formula & symmetry & case & method & remark & orientationally averaged effective hole mass (harmonic average) [m_0] & experimental value \\
\hline
magnesium cadmium oxide Mg₃CdO₄ & Pm3̄m, no. 221 & +1% isotropic strain within the (001) plane & BLYP & doubtful & 0.671 & - \\
Ge3Si3N8 & R3 & - & PBEsol & doubtful & 1.486 & - \\
ZrSnS₃Se & P3m1, no. 156 & - & vdW-DF & - & 0.319 & - \\
InGa2Al2N5 & R3m & - & PBEsol & - & 0.608 & - \\
Pb3Zr2SnO9 & Cm & - & SCAN & doubtful & 0.984 & - \\
zinc-blende GaP & - & +2.4% isotropic strain within the (001) plane & GLLB-SC & - & 0.214 & unstrained GaP (F-43m): hole mass 0.6 m_e (single value) \\
KLaZrTiO₆ & P2/m, no. 10 & - & PBE+U & doubtful & 1.426 & - \\
strontium tin sulfide Sr₂SnS₄ & Ama2, no. 40 & ε_[100] = -2%, uniaxial & GLLB-SC & doubtful & 1.012 & - \\
lead magnesium selenide PbMg₂Se₃ & P3̄m1, no. 164 & - & PBEsol & - & 0.291 & - \\
Mo₂SeTe₃ & P3̄m1, no. 164 & ordering with P3̄m1 symmetry, 20% of pairs unlike & TASK & - & 1.037 & - \\
indium copper oxide InCu₇O₄ & P2/m, no. 10 & -1.5% isotropic strain within the (100) plane & r2SCAN & doubtful & 1.110 & - \\
gallium aluminum arsenide Ga₅AlAs₆ & P3m1, no. 156 & - & LDA & - & 0.095 & - \\
CdZnW2O8 & P2 & +4.5% shear strain between [001] and [010] & PBEsol & doubtful & 1.107 & - \\
tin zinc oxide SnZnO₂ & P4mm, no. 99 & - & r2SCAN+rVV10 & doubtful & 1.084 & - \\
HfSi₃O₈ & C2, no. 5 & - & WC & doubtful & 2.056 & - \\
Y₂AlBN₄ & Cm, no. 8 & under an applied pressure of 5 GPa & r2SCAN & - & 1.849 & - \\